{"compound": "ordered Sc2Si0.5Ge0.5Te", "space_group": "#10", "method": "r²SCAN", "density of states within about 0.2 eV of the Fermi energy [states/eV per atom]": 0.139}
{"compound": "CdAl4As2P2S", "space_group": "Pm", "system": "-0.75% biaxial strain in the (001) plane", "method": "HSE", "a [angstrom]": 6.813, "b-axis length [angstrom]": 3.934, "lattice constant c [angstrom]": 16.57, "density [g/cm3]": 3.505, "avg. NN distance rNN [angstrom]": 2.381, "d_min(As–first shell) [angstrom]": 2.430}
{"compound": "Cs2TlAlCl6", "space_group": "Fm-3m", "system": "-0.75% biaxial strain in the (111) plane", "method": "GGA-PBEsol", "hole effective mass (harmonic mean over directions) [m₀]": 1.168, "E_strain [meV per atom]": 0.274, "average in-plane normal stress (+ tensile, − compressive) [GPa]": -0.155}
{"compound": "copper cadmium gallium sulfide CuCd2GaS4", "space_group": "#31", "method": "r²SCAN", "ΔEf [eV/atom]": -0.74}